DFT results

| formula | symmetry | theory | result |
|---|---|---|---|
| orthorhombic Y2SnSe4 | #63 | r2SCAN with spin–orbit coupling | Eg (r2SCAN+SOC) 1.18 eV |
| orthorhombic Tl2CuNbS4 | #70 | r2SCAN+rVV10 | electron effective mass m* 0.88 m_0 |
| hexagonal BaMn2Al9 | #191 | DFT (r2SCAN) | absorptive part of the interband relative permittivity at 0.5 eV 31; absorptive part of the interband relative permittivity at 0.75 eV 22; absorptive part of the interband relative permittivity at 1 eV 20; absorptive part of the interband relative permittivity at 1.25 eV 18; absorptive part of the interband relative permittivity at 1.5 eV 22; absorptive part of the interband relative permittivity at 2 eV 27 |
| tetragonal NiRh4CuIn2 | #123 | DFT (r2SCAN) | formation enthalpy -0.21 eV/atom |
| rhombohedral La4Cd3In | #166 | DFT (r2SCAN) | Fermi-level density of states 0.94 per eV per atom |
| RbMnP2Se7 | P1 | r2SCAN+rVV10 | magnetic moment at the Mn site 3.85 μB |
| monoclinic Na3TlCl6 | #5 | r2SCAN+rVV10 | number of electrons in occupied 6s states per Tl atom 1.0; DOS-weighted average of E − E_VBM over occupied Tl 6s states -5.24 eV; number of electrons in occupied 6p states per Tl atom 1.3; number of electrons in occupied 3p states per Cl atom 5.6; DOS-weighted average of E − E_VBM over occupied Cl 3p states -0.93 eV |
| orthorhombic LuBiRu2O7 | #74 | DFT (r2SCAN) | Bi quadrupolar coupling constant CQ (absolute value) 101 MHz; highest nuclear quadrupole resonance frequency of bismuth 15.8 MHz |